Simulation summary

crystal & case & method & remark & C_Q(¹⁷O) [MHz] \\
\hline
non-crystalline InGaZnO$_4$ & O atom (bonded to 1 In and 3 Zn; 2.56 Å from the defect) at an O vacancy (charge +2; the missing O was bonded to 3 In and 1 Zn; nearest metals In at 2.2 Å, Zn at 2.3 Å, In at 2.4 Å, In at 2.6 Å and Ga at 3.1 Å) & LAK on r2SCAN geometries & such values missed their lab check; a learned potential made the glass & -2.13 \\